First-principles data

Calculations on Hf3Cu2Ga3 [Cmcm, #63] with r²SCAN yield an enthalpy of formation of -0.5 eV atom⁻¹.
With DD-r2SCANH with spin-orbit coupling, we obtain for AlGeO3 [P-31m, #162] an excess of the smallest direct bandgap over the fundamental bandgap at the DD-r2SCANH level of 0.00 eV.
With the study of adsorption in BEEF-vdW (on RPBE's structures), we obtain for a (10-10)-oriented Zr2AlN MAX phase surface a BEEF-vdW error estimate for E_ads(O) of 0.37 eV.
With LDA, we obtain for Ta3Te2 [I4/mmm] an atomic volume of 21 Å^3/atom.
With HSE06, we obtain for Sr2LaGaO5 [Pna21, #33] a theoretical band gap of 5.3 eV.
With HSE06, we obtain for TlPSe2S [Immm, #71] an atomic volume of 29 Å^3/atom.
Calculations on a (001)-oriented K2BaTa2O7 surface [I4/mmm, #139] with band alignment in G0W0 (on r2SCAN's bands) yield an E_vac − E_VBM (G0W0, lowest-energy surface) of 5.42 eV and a G0W0 electron affinity of the most stable surface of 1.34 eV.
With HSE06, we obtain for K3Tb(PO4)2 [P21/m] (remark: 4f levels left out) a theoretical band gap of 7.0 eV.
With derived from a search for surface states (r2SCAN), we obtain for CaV2O6 [C2/m, #12] a surface band gap as a percentage of the bulk gap at the semi-local level of 85 %.
Calculations on TbAsO4 [I41/amd] with r²SCAN (remark: 4f moments left out) yield a net spin moment of 0.0 μ_B/atom.
With r2SCAN+rVV10, we obtain for GdUTe6 [Amm2, #38] an enthalpy of formation of -1.0 eV atom⁻¹.
With r²SCAN, we obtain for Ba6Pt [Pnma] a maximum local moment m_max of 0.02 Bohr magnetons, a saturation magnetisation μ_0M_s of 0.00 T and an abs((N_↑ − N_↓)/(N_↑ + N_↓)) at E_F of 0.00 %.
With r²SCAN, we obtain for Zr6ON2 [P-31m, #162] a modulus of rigidity of 93 GPa and a Young's modulus of 236 GPa.
Calculations on the (100) surface of La3Ac [I4/mmm] with r²SCAN yield a specific surface energy of 0.7 J/m^2.
Calculations on Ba2In5As5 [Pnma, #62] with r2SCAN+rVV10 yield a net spin moment of 0.0 μ_B/atom.
Calculations on Hf7RuO16 [P1] with HSE06 yield a theoretical band gap of 2.3 eV.